Computed values

Within r²SCAN+rVV10, amorphous Si0.57B0.31Al0.12OxNy (N/(N+O) = 0.57) (remark: a learned potential made the glass) is found to have an electronic dielectric constant of 3.15 and a static dielectric constant of 6.28. amorphous Sb21Si15Te64 was studied in r²SCAN+rVV10 (remark: a learned potential made the glass), where its electronic dielectric constant equals 13.7 and its static dielectric constant equals 32.3. amorphous In0.95Si0.05O1.525 was studied in r²SCAN+rVV10 (remark: a learned potential made the glass), where its electronic dielectric constant equals 4.36 and its static dielectric constant equals 14.7. amorphous Si0.72Ba0.28O1.72 was studied in r²SCAN+rVV10 (remark: a learned potential made the glass), where its electronic dielectric constant equals 2.57 and its static dielectric constant equals 8.07. Within r²SCAN+rVV10, amorphous Zr60Sr40 oxide (remark: a learned potential made the glass) is found to have an electronic dielectric constant of 3.90 and a static dielectric constant of 20.3. Within r²SCAN+rVV10, amorphous Si0.56Al0.24B0.2OxNy (N/(N+O) = 0.49) (remark: a learned potential made the glass) is found to have an electronic dielectric constant of 3.09 and a static dielectric constant of 6.92. amorphous Al0.5Hf0.5OxNy (N/(N+O) = 0.18) was studied in r²SCAN+rVV10 (remark: a learned potential made the glass), where its electronic dielectric constant equals 4.08 and its static dielectric constant equals 15.2. amorphous Hf0.79Al0.21OxNy (N/(N+O) = 0.07) was studied in r²SCAN+rVV10 (remark: a learned potential made the glass), where its electronic dielectric constant equals 4.33 and its static dielectric constant equals 19.0. Within r²SCAN+rVV10, amorphous Hf0.66Nb0.34O2.17 (remark: a learned potential made the glass) is found to have an electronic dielectric constant of 4.37 and a static dielectric constant of 19.8. amorphous Ta0.63Ti0.37O2.315 was studied in r²SCAN+rVV10 (remark: a learned potential made the glass), where its electronic dielectric constant equals 4.59 and its static dielectric constant equals 21.5. amorphous La0.49Si0.23Zr0.16Sc0.12O1.695 was studied in r²SCAN+rVV10 (remark: a learned potential made the glass), where its electronic dielectric constant equals 3.84 and its static dielectric constant equals 19.2. amorphous Zn63In24Ga13 oxide was studied in r²SCAN+rVV10 (remark: a learned potential made the glass), where its electronic dielectric constant equals 4.26 and its static dielectric constant equals 13.2. amorphous Ge16Sb13Se71 was studied in r²SCAN+rVV10 (remark: a learned potential made the glass), where its electronic dielectric constant equals 7.48 and its static dielectric constant equals 11.7. amorphous Si0.45Ba0.3B0.18La0.07O1.575 was studied in r²SCAN+rVV10 (remark: a learned potential made the glass), where its electronic dielectric constant equals 2.72 and its static dielectric constant equals 8.97. amorphous Si56Al22B22 oxynitride with 22% N was studied in r²SCAN+rVV10 (remark: a learned potential made the glass), where its electronic dielectric constant equals 2.58 and its static dielectric constant equals 5.05. amorphous Zr45Ti27Ta21Lu7 oxide was studied in r²SCAN+rVV10 (remark: a learned potential made the glass), where its electronic dielectric constant equals 4.81 and its static dielectric constant equals 24.3. Within r²SCAN+rVV10, amorphous Si–C–H (29 at.% Si, 38 at.% C and 33 at.% H, density 2.379 g/cm³) (remark: a learned potential made the glass) is found to have an electronic dielectric constant of 5.47 and a static dielectric constant of 7.79. amorphous Si0.74B0.21Zr0.05O1.895 was studied in r²SCAN+rVV10 (remark: a learned potential made the glass; the cells have voids), where its electronic dielectric constant equals 2.25 and its static dielectric constant equals 4.16. amorphous Hf0.52Ti0.26Zr0.22O2 was studied in r²SCAN+rVV10 (remark: a learned potential made the glass), where its electronic dielectric constant equals 4.72 and its static dielectric constant equals 22.5. Within r²SCAN+rVV10, amorphous Ge28Ga17Se55 (remark: a learned potential made the glass) is found to have an electronic dielectric constant of 9.16 and a static dielectric constant of 18.3. Within r²SCAN+rVV10, amorphous Sn0.63In0.37O1.815 (remark: a learned potential made the glass) is found to have an electronic dielectric constant of 4.38 and a static dielectric constant of 16.5. Within r²SCAN+rVV10, amorphous Si0.5Ba0.25P0.25O1.875 (remark: a learned potential made the glass) is found to have an electronic dielectric constant of 2.48 and a static dielectric constant of 7.30. Within r²SCAN+rVV10, amorphous B64Si19Al17 oxynitride with 5% N (remark: a learned potential made the glass) is found to have an electronic dielectric constant of 2.26 and a static dielectric constant of 4.21. Within r²SCAN+rVV10, amorphous As18Ge36Te46 (remark: a learned potential made the glass) is found to have an electronic dielectric constant of 17.4 and a static dielectric constant of 28.0.